DFT results

Formula	Symmetry	Method	Result
Hf6C5	#12	r²SCAN	interband ε2 (3 eV) 12; interband ε2 (5 eV) 7.3
Al2Au4ScLa	#166	r²SCAN	interband ε2 (0.5 eV) 52; interband ε2 (0.75 eV) 47; interband ε2 (1 eV) 32; interband ε2 (1.25 eV) 31; interband ε2 (1.5 eV) 24; interband ε2 (2 eV) 13